## a-In-Zn-O (cation ratio In:Zn = 1:2), 13 O atoms (those within 4 Å of the defect) at an O vacancy holding one H (charge +1; as H on metal; the missing O was bonded to 1 In and 3 Zn; nearest metals Zn at 1.9 Å, Zn at 1.9 Å, In at 2.4 Å, Zn at 2.8 Å and In at 3.0 Å)
r2SCAN meta-GGA results
remark: not checked against measurements; a learned potential made the glass; includes a lasting rearrangement of the glass; without the cell's charged background, about 0.2 eV higher per unit of positive charge
mean initial-state O 1s binding-energy shift (relative to the same atoms without the defect): -0.11 eV

## a-In-Zn-O (cation ratio In:Zn = 5:1), 10 O atoms (those within 4 Å of the defect) at interstitial H (charge -1; as H on metal; nearest metals Zn at 1.7 Å, In at 2.2 Å, In at 2.4 Å, Zn at 3.1 Å and In at 3.1 Å)
r2SCAN meta-GGA results
remark: not checked against measurements; a learned potential made the glass; usually not the lowest form at this charge; includes a lasting rearrangement of the glass; without the cell's charged background, about 0.2 eV higher per unit of positive charge
mean initial-state O 1s binding-energy shift (relative to the same atoms without the defect): 0.02 eV

## amorphous Ga-Zn oxide (Ga:Zn = 1:2), 12 O atoms (those within 4 Å of the defect) at an O vacancy (charge 0; the missing O was bonded to 2 Ga and 1 Zn; nearest metals Zn at 1.5 Å, Ga at 1.9 Å, Ga at 2.4 Å, Ga at 2.9 Å and Zn at 3.2 Å)
r2SCAN meta-GGA results
remark: not checked against measurements; a learned potential made the glass; includes a lasting rearrangement of the glass
mean initial-state O 1s binding-energy shift (relative to the same atoms without the defect): -0.07 eV

## a-In-Zn-O (cation ratio In:Zn = 2:1), 10 non-hydroxyl O atoms (those within 4 Å of the defect) at interstitial H (charge -1; as a hydroxyl; nearest metals Zn at 2.4 Å, In at 2.5 Å, Zn at 2.8 Å, Zn at 2.8 Å and Zn at 2.9 Å)
r2SCAN meta-GGA results
remark: not checked against measurements; a learned potential made the glass; it may ionize in a larger cell; metals trap two of the electrons, and in HSE06 such forms are almost never as stable as charge +1; includes a lasting rearrangement of the glass; without the cell's charged background, about 0.2 eV higher per unit of positive charge
mean initial-state O 1s binding-energy shift (relative to the same atoms without the defect): -0.08 eV